First-principles data

Ni2PdIn3 in #65, pressure: 12 GPa
functional: DFT (r2SCAN)
largest Pd–ligand distance in the first coordination shell: 2.675 Å
ΔV/V0: -8.145 %